DFT results

Within r²SCAN+rVV10, a neutral C atom on Si's site in clean Si(001)-2×1, calculated in a cell of four dimers (1.18 nm² supercell) is found to have a Hirshfeld charge of the C atom (in the second atomic layer) of -0.27 e.